First-principles data

Task: estimate the r2SCAN+U result for orthorhombic CaNiCrO$_{9}$P$_{2}$ in Pnma, orthorhombic.
Answer: mean free path at which the normalized cumulative κ$_{ph}$ reaches 0.5 at room temperature in r²SCAN+U BTE calculations 29.3 nm and Γ$_{4ph}$/Γ$_{total}$ of heat-carrying phonons at room temperature (r2SCAN+U, BTE) 16.8 %

Task: estimate the r2SCAN+U result for tetragonal Ni$_{2}$CdO$_{4}$ in I4$_{1}$/amd, tetragonal.
Answer: mean free path at which the normalized cumulative κ$_{ph}$ reaches 0.5 at room temperature in r²SCAN+U BTE calculations 36.7 nm and Γ$_{4ph}$/Γ$_{total}$ of heat-carrying phonons at room temperature (r2SCAN+U, BTE) 3.5 %

Task: estimate the r2SCAN+U result for tetragonal V$_{4}$MgO$_{9}$ in P4/n, tetragonal.
Answer: mean free path at which the normalized cumulative κ$_{ph}$ reaches 0.5 at room temperature in r²SCAN+U BTE calculations 1.5 nm and Γ$_{4ph}$/Γ$_{total}$ of heat-carrying phonons at room temperature (r2SCAN+U, BTE) 19.3 %

Q: What does r2SCAN+U give for MoP2O7 in C2?
A: The mean free path at which the normalized cumulative κ$_{ph}$ reaches 0.5 at room temperature in r²SCAN+U BTE calculations is 44.9 nm, the Γ$_{4ph}$/Γ$_{total}$ of heat-carrying phonons at room temperature (r2SCAN+U, BTE) is 10.0 % and the gain in phonon thermal conductivity at room temperature with a single isotope per element (r2SCAN with a Hubbard U) is 0.7 %.

Q: What does r2SCAN+U give for orthorhombic CrBiO$_{3}$ in Pnma, orthorhombic?
A: The mean free path at which the normalized cumulative κ$_{ph}$ reaches 0.5 at room temperature in r²SCAN+U BTE calculations is 1.6 nm and the Γ$_{4ph}$/Γ$_{total}$ of heat-carrying phonons at room temperature (r2SCAN+U, BTE) is 36.7 %.

Task: estimate the r2SCAN+U result for CoTi2O5 in Cmcm.
Answer: mean free path at which the normalized cumulative κ$_{ph}$ reaches 0.5 at room temperature in r²SCAN+U BTE calculations 56.6 nm and Γ$_{4ph}$/Γ$_{total}$ of heat-carrying phonons at room temperature (r2SCAN+U, BTE) 8.1 %

Q: What does r2SCAN+U give for triclinic Fe$_{8}$O$_{9}$ in P$\bar{1}$, triclinic?
A: The mean free path at which the normalized cumulative κ$_{ph}$ reaches 0.5 at room temperature in r²SCAN+U BTE calculations is 30.2 nm and the Γ$_{4ph}$/Γ$_{total}$ of heat-carrying phonons at room temperature (r2SCAN+U, BTE) is 5.1 %.

Q: What does r2SCAN+U give for BiCo2BP2O10 in P21/m?
A: The mean free path at which the normalized cumulative κ$_{ph}$ reaches 0.5 at room temperature in r²SCAN+U BTE calculations is 39.1 nm and the Γ$_{4ph}$/Γ$_{total}$ of heat-carrying phonons at room temperature (r2SCAN+U, BTE) is 6.1 %.

Task: estimate the r2SCAN+U result for monoclinic CuGeO$_{3}$ in P2$_{1}$/c, monoclinic.
Answer: mean free path at which the normalized cumulative κ$_{ph}$ reaches 0.5 at room temperature in r²SCAN+U BTE calculations 50.3 nm and Γ$_{4ph}$/Γ$_{total}$ of heat-carrying phonons at room temperature (r2SCAN+U, BTE) 6.0 %

Task: estimate the r2SCAN+U result for Cu4Mo5O17 in P-1.
Answer: mean free path at which the normalized cumulative κ$_{ph}$ reaches 0.5 at room temperature in r²SCAN+U BTE calculations 25.4 nm and Γ$_{4ph}$/Γ$_{total}$ of heat-carrying phonons at room temperature (r2SCAN+U, BTE) 14.0 %

Task: estimate the r2SCAN+U result for monoclinic V$_{6}$CdCu$_{9}$Rb$_{2}$O$_{26}$ in Pm, monoclinic.
Answer: mean free path at which the normalized cumulative κ$_{ph}$ reaches 0.5 at room temperature in r²SCAN+U BTE calculations 5.1 nm and Γ$_{4ph}$/Γ$_{total}$ of heat-carrying phonons at room temperature (r2SCAN+U, BTE) 26.3 %

Task: estimate the r2SCAN+U result for tetragonal Ni$_{2}$MgO$_{4}$ in I4$_{1}$/amd, tetragonal.
Answer: mean free path at which the normalized cumulative κ$_{ph}$ reaches 0.5 at room temperature in r²SCAN+U BTE calculations 78.5 nm and Γ$_{4ph}$/Γ$_{total}$ of heat-carrying phonons at room temperature (r2SCAN+U, BTE) 2.3 %

Q: What does r2SCAN+U give for alpha-CuI$_{2}$O$_{6}$?
A: The mean free path at which the normalized cumulative κ$_{ph}$ reaches 0.5 at room temperature in r²SCAN+U BTE calculations is 15.3 nm, the Γ$_{4ph}$/Γ$_{total}$ of heat-carrying phonons at room temperature (r2SCAN+U, BTE) is 13.0 % and the ratio of polycrystalline (50 nm grains) to single-crystal lattice thermal conductivity at room temperature in r2SCAN+U is 75 %.

Task: estimate the r2SCAN+U result for trigonal MnZnTeO$_{6}$ in P$\bar{3}$1c, trigonal.
Answer: mean free path at which the normalized cumulative κ$_{ph}$ reaches 0.5 at room temperature in r²SCAN+U BTE calculations 37.2 nm and Γ$_{4ph}$/Γ$_{total}$ of heat-carrying phonons at room temperature (r2SCAN+U, BTE) 11.6 %

Task: estimate the r2SCAN+U result for trigonal VMg$_{2}$O$_{3}$ in P$\bar{3}$m1, trigonal.
Answer: mean free path at which the normalized cumulative κ$_{ph}$ reaches 0.5 at room temperature in r²SCAN+U BTE calculations 27.5 nm and Γ$_{4ph}$/Γ$_{total}$ of heat-carrying phonons at room temperature (r2SCAN+U, BTE) 7.1 %

Task: estimate the r2SCAN+U result for MgV5O12 in P1.
Answer: mean free path at which the normalized cumulative κ$_{ph}$ reaches 0.5 at room temperature in r²SCAN+U BTE calculations 9.5 nm and Γ$_{4ph}$/Γ$_{total}$ of heat-carrying phonons at room temperature (r2SCAN+U, BTE) 27.4 %

Q: What does r2SCAN+U give for LiFeF3 in Cmc21?
A: The mean free path at which the normalized cumulative κ$_{ph}$ reaches 0.5 at room temperature in r²SCAN+U BTE calculations is 13.9 nm and the Γ$_{4ph}$/Γ$_{total}$ of heat-carrying phonons at room temperature (r2SCAN+U, BTE) is 11.9 %.

Task: estimate the r2SCAN+U result for popovite (Cu$_{5}$O$_{10}$As$_{2}$).
Answer: mean free path at which the normalized cumulative κ$_{ph}$ reaches 0.5 at room temperature in r²SCAN+U BTE calculations 23.5 nm, Γ$_{4ph}$/Γ$_{total}$ of heat-carrying phonons at room temperature (r2SCAN+U, BTE) 23.0 % and gain in phonon thermal conductivity at room temperature with a single isotope per element (r2SCAN with a Hubbard U) 0.2 %

Task: estimate the r2SCAN+U result for Na2Cu5Si4O14 in P-1.
Answer: mean free path at which the normalized cumulative κ$_{ph}$ reaches 0.5 at room temperature in r²SCAN+U BTE calculations 41.9 nm, Γ$_{4ph}$/Γ$_{total}$ of heat-carrying phonons at room temperature (r2SCAN+U, BTE) 11.9 % and ratio of polycrystalline (50 nm grains) to single-crystal lattice thermal conductivity at room temperature in r2SCAN+U 57.6 %

Q: What does r2SCAN+U give for monoclinic TiNiPr$_{2}$O$_{6}$ in P2$_{1}$/c, monoclinic?
A: The mean free path at which the normalized cumulative κ$_{ph}$ reaches 0.5 at room temperature in r²SCAN+U BTE calculations is 66.8 nm and the Γ$_{4ph}$/Γ$_{total}$ of heat-carrying phonons at room temperature (r2SCAN+U, BTE) is 5.0 %.

Task: estimate the r2SCAN+U result for rhombohedral HfNiF$_{6}$ in R$\bar{3}$, rhombohedral.
Answer: mean free path at which the normalized cumulative κ$_{ph}$ reaches 0.5 at room temperature in r²SCAN+U BTE calculations 13.8 nm and Γ$_{4ph}$/Γ$_{total}$ of heat-carrying phonons at room temperature (r2SCAN+U, BTE) 14.4 %

Q: What does r2SCAN+U give for cubic MnSrO$_{3}$ in Pm$\bar{3}$m, cubic?
A: The mean free path at which the normalized cumulative κ$_{ph}$ reaches 0.5 at room temperature in r²SCAN+U BTE calculations is 4.2 nm, the Γ$_{4ph}$/Γ$_{total}$ of heat-carrying phonons at room temperature (r2SCAN+U, BTE) is 13.3 % and the gain in phonon thermal conductivity at room temperature with a single isotope per element (r2SCAN with a Hubbard U) is 0.13 %.

Task: estimate the r2SCAN+U result for σ-Ni$_{2}$P$_{2}$O$_{7}$.
Answer: mean free path at which the normalized cumulative κ$_{ph}$ reaches 0.5 at room temperature in r²SCAN+U BTE calculations 19.9 nm and Γ$_{4ph}$/Γ$_{total}$ of heat-carrying phonons at room temperature (r2SCAN+U, BTE) 19.0 %

Task: estimate the r2SCAN+U result for Ni2FeSbO6 in R3.
Answer: mean free path at which the normalized cumulative κ$_{ph}$ reaches 0.5 at room temperature in r²SCAN+U BTE calculations 77.2 nm and Γ$_{4ph}$/Γ$_{total}$ of heat-carrying phonons at room temperature (r2SCAN+U, BTE) 2.8 %

Q: What does r2SCAN+U give for Pb2Mn2CrO9 in P-1?
A: The mean free path at which the normalized cumulative κ$_{ph}$ reaches 0.5 at room temperature in r²SCAN+U BTE calculations is 4.1 nm and the Γ$_{4ph}$/Γ$_{total}$ of heat-carrying phonons at room temperature (r2SCAN+U, BTE) is 13.4 %.

Task: estimate the r2SCAN+U result for orthorhombic VMnLiO$_{4}$ in Cmcm, orthorhombic.
Answer: mean free path at which the normalized cumulative κ$_{ph}$ reaches 0.5 at room temperature in r²SCAN+U BTE calculations 21.4 nm, Γ$_{4ph}$/Γ$_{total}$ of heat-carrying phonons at room temperature (r2SCAN+U, BTE) 6.3 % and ratio of polycrystalline (50 nm grains) to single-crystal lattice thermal conductivity at room temperature in r2SCAN+U 63.9 %

Task: estimate the r2SCAN+U result for 12R-Mn$_{3}$CeBa$_{4}$O$_{12}$.
Answer: mean free path at which the normalized cumulative κ$_{ph}$ reaches 0.5 at room temperature in r²SCAN+U BTE calculations 8.9 nm and Γ$_{4ph}$/Γ$_{total}$ of heat-carrying phonons at room temperature (r2SCAN+U, BTE) 11.4 %

Q: What does r2SCAN+U give for Ba1 Nd2 Ni1 O5 in Immm?
A: The mean free path at which the normalized cumulative κ$_{ph}$ reaches 0.5 at room temperature in r²SCAN+U BTE calculations is 4.0 nm, the Γ$_{4ph}$/Γ$_{total}$ of heat-carrying phonons at room temperature (r2SCAN+U, BTE) is 22.0 % and the ratio of polycrystalline (50 nm grains) to single-crystal lattice thermal conductivity at room temperature in r2SCAN+U is 86.1 %.

Q: What does r2SCAN+U give for triclinic SrZnMnP$_{2}$O$_{8}$ in P$\bar{1}$, triclinic?
A: The mean free path at which the normalized cumulative κ$_{ph}$ reaches 0.5 at room temperature in r²SCAN+U BTE calculations is 22.8 nm and the Γ$_{4ph}$/Γ$_{total}$ of heat-carrying phonons at room temperature (r2SCAN+U, BTE) is 8.0 %.

Task: estimate the r2SCAN+U result for trigonal CrLaTeO$_{6}$ in P$\bar{3}$1c, trigonal.
Answer: mean free path at which the normalized cumulative κ$_{ph}$ reaches 0.5 at room temperature in r²SCAN+U BTE calculations 25.2 nm, Γ$_{4ph}$/Γ$_{total}$ of heat-carrying phonons at room temperature (r2SCAN+U, BTE) 4.0 % and gain in phonon thermal conductivity at room temperature with a single isotope per element (r2SCAN with a Hubbard U) 0.7 %

Q: What does r2SCAN+U give for orthorhombic VMgO$_{3}$ in Cmcm, orthorhombic?
A: The mean free path at which the normalized cumulative κ$_{ph}$ reaches 0.5 at room temperature in r²SCAN+U BTE calculations is 66.2 nm, the Γ$_{4ph}$/Γ$_{total}$ of heat-carrying phonons at room temperature (r2SCAN+U, BTE) is 21.9 % and the gain in phonon thermal conductivity at room temperature with a single isotope per element (r2SCAN with a Hubbard U) is 0.62 %.

Q: What does r2SCAN+U give for CdNi2TeO6 in R3?
A: The mean free path at which the normalized cumulative κ$_{ph}$ reaches 0.5 at room temperature in r²SCAN+U BTE calculations is 60.8 nm and the Γ$_{4ph}$/Γ$_{total}$ of heat-carrying phonons at room temperature (r2SCAN+U, BTE) is 4.8 %.